DFT results

Within r2SCAN+rVV10, EtOH adsorbed on bare NiAl(110) (molecular adsorption, coverage 1.08 nm⁻²) is found to have a min. d(O–Al), adsorbate O to surface Al of 1.98 Å and a largest adsorption-induced change in C-O bond length of 0.034 Å. MeOH adsorbed on bare α-Al2O3(0001) (molecular adsorption, coverage 0.73 nm⁻²) was studied in r2SCAN+rVV10, where its min. d(O–Al), adsorbate O to surface Al equals 1.90 Å, its largest adsorption-induced change in C-O bond length equals 0.037 Å, its largest adsorption-induced change in O-H bond length equals 0.010 Å and its largest adsorption-induced change in C-H bond length equals -0.007 Å.